{"compound": "GaIn₂Sc₂La", "space_group": "I4/mmm", "method": "WC", "remark": "doubtful: it includes the strain energy of another functional's geometry", "enthalpy of mixing ΔH_mix from the P4/mmm end members LaSc₂In₃ and LaSc₂Ga₃ [meV atom⁻¹]": 22.74}